Simulation summary

crystal	case	theory	remark	G(TS4) − G(separated reactants) for H transfer at 25 °C [kJ/mol]
the aqueous cleavage of the Si-N bond of Si(NH2)2(OH)-NHSiH3 (a cluster model of silicon nitride) by water (helped by H2PO4⁻)	3 further explicit waters, etchant at 1 mol/L, associative path	PBE0-D3(BJ)/SMD//B3LYP-D4	this method missed its lab check; in ωB97M-V/SMD it lies below a neighboring minimum, so is no barrier from that side	-26.0